First-principles data

compound & space group & case & theory & remark & result & lab value \\
\hline
W-Pt compound WPt & P4/mmm, no. 123 & under uniaxial strain of -4.5% in the [110] direction & optB88-vdW & - & minimum optical phonon frequency ω$_{min}$ at the Γ point (imaginary modes negative) 81.32 1/cm & - \\
CdPbSSe & Pmm2 & - & DFT-PBEsol & - & minimum optical phonon frequency ω$_{min}$ at the Γ point (imaginary modes negative) 31.25 1/cm & - \\
LaCrO3 & Pnma & - & SevenNet-l3i5 (machine-learned potential) & not the ground state & minimum optical phonon frequency ω$_{min}$ at the Γ point (imaginary modes negative) 82.59 1/cm & - \\
ε-FeSi & - & - & vdW-DF2 & - & minimum optical phonon frequency ω$_{min}$ at the Γ point (imaginary modes negative) 216.0 1/cm & - \\
titanium indium nitride (TiInN$_2$) & P4/mmm, no. 123 & - & PET-OMat-S (machine-learned potential) & - & minimum optical phonon frequency ω$_{min}$ at the Γ point (imaginary modes negative) 42.26 1/cm & - \\
Ti-W compound TiW & Cmmm, no. 65 & (001) plane strained biaxially by -1% & MACE-MPA-0 (machine-learned potential) & - & minimum optical phonon frequency ω$_{min}$ at the Γ point (imaginary modes negative) 139.3 1/cm & - \\
hafnium oxide (HfO$_2$) & P4$_2$/nmc, no. 137 & (001) plane strained biaxially by +1.5% & DFT-PBE & - & minimum optical phonon frequency ω$_{min}$ at the Γ point (imaginary modes negative) -66.04 1/cm & - \\
AsBiGaIn & P3m1, no. 156 & using the GaInAsSb cell parameters & MACE-MPA-0 (machine-learned potential) & - & minimum optical phonon frequency ω$_{min}$ at the Γ point (imaginary modes negative) 31.43 1/cm & - \\
ScGaGeSiO7 & P1 & - & DFT-r2SCAN & - & minimum optical phonon frequency ω$_{min}$ at the Γ point (imaginary modes negative) 124.3 1/cm; average ε$_∞$ 3.445; directionally averaged long-wavelength refractive index 1.856 & - \\
ordered CdSe$_{0.5}$Te$_{0.5}$ & P3m1, no. 156 & - & Stillinger-Weber (force field) & - & minimum optical phonon frequency ω$_{min}$ at the Γ point (imaginary modes negative) 62.63 1/cm & - \\
ZrSnSe3Te & - & sheet, +3% biaxial strain in its plane & DFT (LDA) & - & minimum optical phonon frequency ω$_{min}$ at the Γ point (imaginary modes negative) 46.91 1/cm & - \\
calcium fluoride (CaF$_2$) & Fm-3m, no. 225 & - & DFT (LDA) & - & minimum optical phonon frequency ω$_{min}$ at the Γ point (imaginary modes negative) 279.1 1/cm; average ε$_∞$ 2.363 & electronic permittivity 2.05 \\